First-principles data

Task: estimate the LAK result for Ba2Ir2S3O in Pm (remark: doubtful: it includes the strain energy of another functional's geometry).
Answer: formation energy per atom -1.39 eV atom⁻¹

Task: estimate the r2SCAN result for Ti₃Ni₂Si₄ in C2/m.
Answer: formation energy per atom -0.72 eV atom⁻¹

Q: What does r2SCAN give for Ti9Al3CN2 in P-3m1?
A: The formation energy per atom is -0.93 eV atom⁻¹.

Q: What does HSE06 give for W₆Ni₇ in R3̄m (remark: doubtful: it includes the strain energy of another functional's geometry)?
A: The formation energy per atom is 0.17 eV atom⁻¹.